{"formula": "Li2CePaSe4", "sg": "P2/m, monoclinic", "xc": "HSE06", "calculated VBM–CBM gap [eV]": 0.00}